{"compound": "HfTi4MoSi4", "space_group": "P4/m, no. 83", "system": "-1.2% [110] uniaxial strain", "method": "r2SCAN", "lattice constant c [Å]": 3.431, "density [g/cm³]": 6.283, "mean distance to the nearest neighbour [Å]": 2.499, "shortest distance from Ti to its first shell of neighbours [Å]": 2.553, "longest distance from Ti to its first shell of neighbours [Å]": 2.696, "mean transverse strain [%]": 0.386}
{"compound": "C12H16Cl2AuN4O8", "space_group": "P-1, no. 2", "method": "r²SCAN+D3(BJ)", "volume [Å³/atom]": 9.7}
{"compound": "Hf4ZrN4", "space_group": "I4/m, no. 87", "method": "HISS", "calculated band gap [eV]": 0.00}
{"compound": "ZrPd2Cu", "space_group": "I4/mmm, no. 139", "system": "(110) plane strained biaxially by -1.5%", "method": "SevenNet-l3i5 (machine-learned potential)", "energy relative to the unstrained cell [meV/atom]": 5.208, "mean in-plane stress, positive in tension [GPa]": -3.432}
{"compound": "In3AlN3As", "space_group": "P3m1, no. 156", "system": "in the unit cell of In3AlN3P", "method": "rMS-RPBEl", "density of states within about 0.2 eV of the Fermi level [states/eV per atom]": 0.132}
{"compound": "Al2Pt", "space_group": "Cmc21", "method": "r2SCAN", "reflectance at 589 nm [%]": 52.27, "refractive index at 589 nm": 2.455, "extinction coefficient at 589 nm": 2.938, "refractive index at 193 nm": 1.561, "extinction coefficient at 193 nm": 2.120}
{"compound": "Sr4Ca2SnGeS8", "space_group": "C2/m, no. 12", "method": "N12-SX", "calculated band gap [eV]": 2.61}
{"compound": "FeAsO4", "space_group": "C2, no. 5", "system": "in the unit cell of FePO4", "method": "HSE06", "net moment [μB/atom]": 0.00}